Computed values

- tetragonal magnesium tin selenide (Mg3SnSe4) (I-42m), (1 0 0)-oriented surface, 12.3 Å film: DFT-HSE06 (remark: doubtful: it includes the strain energy of another functional's geometry) surface energy per unit area 0.7 J/m²